## diamond cubic Si (Fd-3m), interstitial Sc, charge +2, spin 1/2, about C3v symmetry
r2SCAN on HSE06 geometries results
net spin magnetization summed over all Sc sites: 0.31 electrons
net spin magnetization summed over all Si sites: 0.69 electrons